DFT results

Q: What does r2SCAN give for AlRhRu2 [P2/m]?
A: The average Al-site bond length (12 nearest neighbors) is 2.684 Å.

Q: What does r2SCAN give for AlZr [P4/nmm] (in the MgZr lattice) (remark: doubtful: two programs disagree under PBEsol)?
A: The average Al-site bond length (12 nearest neighbors) is 3.028 Å.